Crystal  Symmetry  Theory  Remark  Magnetic moment [Bohr magnetons per atom]
Be8Ni14Mn3Si3  P4/mmm  r²SCAN  the magnetic order is undecided  0.5
MoNi2Se5  P3m1  r2SCAN+rVV10  the magnetic order is undecided  0.0
In4Tl3CsSe6  C2/m  HSE06+D3  -  0.0
CoInO3  P63mc  r2SCAN+U  -  0.0
Ni8Fe3  C2/m  r²SCAN  -  1.3
V3NaO8  P21/m  r2SCAN+rVV10  -  0.0
Sn3O2  C2  r2SCAN+rVV10  -  0.0
Te2S4  C2/m  r2SCAN+rVV10  -  0.0
ZnZrGeO5  Pbam  r2SCAN+U  -  0.0
Ti2Co2NiCuZnIn  P4/nmm  r²SCAN  the magnetic order is undecided  0.0
Hf2AlO3  P21/c  r²SCAN  -  0.0
MoCu6  P-1  r²SCAN  -  0.0
Pt3P4  Pbca  r2SCAN+rVV10  -  0.0
NiV3Sb5  P1  r2SCAN+rVV10  -  0.0
CoFe3Hf2  P63/mmc  revTPSS  -  1.0
Sn8Ir6Fe4Ta7Ti  P-421m  r²SCAN  -  0.0
Zr2Ge3  Pmma  r²SCAN  -  0.0
InBa  Cmcm  GGA-PBEsol  -  0.0
CuAsO3  Pnna  r²SCAN  -  0.0
RuO3  P21/c  r2SCAN+rVV10  -  0.0
alpha-MnS  Fm-3m  r2SCAN+rVV10  -  0.0
FeMn2V3  Pm  r²SCAN  the magnetic order is undecided  0.4
Fe5VSc3  R-3m  r²SCAN  -  0.7
beta-Ti2Se  -  r²SCAN  -  0.0
TaN  P3m1  r²SCAN  -  0.0
RuGe2  C2/m  r²SCAN  -  0.0
CrAuF3  P1  r2SCAN+U  the magnetic order is undecided  0.0
Sc2CaO4  Fd-3m  r²SCAN  -  0.0
Zr2Ir3Pt3  P63/mmc  r²SCAN  -  0.0
Ge3Sb4  P-3m1  r2SCAN+rVV10  -  0.0
NiFe3Mn2Ge2  P-4m2  r²SCAN  -  0.3
monoclinic WO2  P21/c  r2SCAN+rVV10  -  0.0